Calculated properties

Q: What does PBEsol ΔSCF on r2SCAN+rVV10 geometries give for an O atom (in C2F3O2; bonded to C) of reacted CF3COOH (split into C2F3O2 (on Si) and H (on O)) on dried amorphous SiO2, with strained, exposed Si and 1.4 free OH per nm² (coverage 0.69 per nm²) (remark: its lab check passed, but had no case like this; one small patch, and a learned potential made the glass; the surface is metastable, as it has a lower form; other products may be lower)?
A: The O 1s binding energy (referenced to the vacuum level of the adsorbate-free surface, calibrated to one measured line) is 538.81 eV and the O 1s core-level shift with respect to the substrate line is 0.63 eV.